Simulation summary

At the r²SCAN level, Cu7Rh [Fm-3m] shows a 4d-projected electron count per Rh site in the occupied bands of 8.7, an occupied Rh 4d band centre relative to EF of -2.27 eV, a 3d-projected electron count per Cu site in the occupied bands of 9.8 and an occupied Cu 3d band centre relative to EF of -2.76 eV.